orthorhombic Ta$_5$VRhNi in Pmm2 by r2SCAN -> ΔH$_f$ -0.20 eV per atom
monoclinic CdSn$_3$At$_8$ in Pm by rVV10 -> ΔH$_f$ -0.59 eV per atom
NiSe in P-3m1, sheet, 1 layer by rVV10 -> ΔH$_f$ -0.13 eV per atom
Ba6SbAsCl2Br4 in I4/mmm, No. 139 by PET-MAD-S 1.6 (machine-learned potential) -> ΔH$_f$ -2.27 eV per atom
tetragonal MgLaRhSi$_2$ in I$\bar{4}$m2 by HSE06 (remark: doubtful: it includes the strain energy of another functional's geometry) -> ΔH$_f$ -0.84 eV per atom
tetragonal IrPdZnSn in I$\bar{4}$m2 by r2SCAN -> ΔH$_f$ -0.31 eV per atom
monoclinic AuZn$_5$ in P2$_1$/m by PET-MAD-S 1.6 (machine-learned potential) (remark: doubtful) -> ΔH$_f$ -0.10 eV per atom
rhombohedral PbSnTe$_2$ in R3m by MS2 (remark: doubtful: it includes the strain energy of another functional's geometry) -> ΔH$_f$ -0.26 eV per atom